rock salt MgO, (N$_{\mathrm{O}}$–Na$_{\mathrm{Mg}}$) defect complex, in its lowest form at each charge by HSE06 (remark: not checked against measurements) => trace of the relaxation volume tensor for q = +3, E$_F$ at the VBM 25.6 Å³, trace of the relaxation volume tensor for q = +3, E$_F$ at the CBM 56.6 Å³
2H-WS2 (space group P63/mmc), C on S's site, net spin 1 μB at charge -1 and 0 μB at charge -2 by HISS (remark: an unsure charge correction; such values missed their lab check) => ΔE$_{rel}$ at q = -1, initial geometry q = -2 0.14 eV, Huang-Rhys parameter for charge state -1, from the relaxed geometry of charge state -2 6.6, effective mode energy in charge state -1, one-dimensional -1/-2 configuration coordinate 21 meV, ΔE$_{rel}$ at q = -2, initial geometry q = -1 0.16 eV, Huang-Rhys parameter for charge state -2, from the relaxed geometry of charge state -1 7.0, effective mode energy in charge state -2, one-dimensional -1/-2 configuration coordinate 24 meV
amorphous In-Ga mixed oxide with a molar In-to-Ga ratio of 1:1, O atom (bonded to 1 In and 2 Ga; 3.52 Å from the defect) at an O vacancy (charge +2; the missing O was bonded to 1 In and 2 Ga; nearest metals Ga at 2.1 Å, In at 2.3 Å, Ga at 2.4 Å, Ga at 3.0 Å and In at 3.5 Å) by r2SCAN (remark: such values missed their lab check; a learned potential made the glass) => ¹⁷O C_Q 7.10 MHz, asymmetry parameter η of the electric field gradient tensor 0.37
gas-phase dissociation GeMe3(NiPr2) → GeMe2(NiPr2) + CH3 by PBE0-D3(BJ)//ωB97X-D3(BJ) (remark: not checked against measurements) => 0 K bond dissociation energy 3.15 eV